First-principles data

At the r²SCAN+rVV10 with HSE06 band edges level, R-3c Al2O3(01-12) on P3121 AlAsO4(01-12) shows a valence-band offset (Al₂O₃ minus AlAsO₄) of 0.660 eV and a conduction-band offset (Al₂O₃ minus AlAsO₄) of 2.63 eV.